Computed values

* ZnSc2InN in P4/mmm, on the lattice of MgSc2InN: DFT-r2SCAN N(E) within ~0.2 eV of EF 0.312 states/eV per atom, free-carrier plasma energy in the ab plane 2.986 eV, ρ × λ (directional average) 30.02 10⁻¹⁶ Ω m², in-plane ρλ product 28.07 10⁻¹⁶ Ω m²
* Sc4AuGa3 in P4/mmm: DFT-r2SCAN N(E) within ~0.2 eV of EF 0.584 states/eV per atom
* WCrSi2C4 in #156, in the unit cell of WMoSi2C4: DFT-PBEsol N(E) within ~0.2 eV of EF 0.433 states/eV per atom, electron spin polarization in an energy window around EF 8.24 %, largest single-site spin moment (m_max) 1.108 Bohr magnetons
* RhNi2Ag3 in #123, in the unit cell of RhNi2Zn3: TM N(E) within ~0.2 eV of EF 1.158 states/eV per atom, electron spin polarization in an energy window around EF -51.30 %, largest single-site spin moment (m_max) 0.565 Bohr magnetons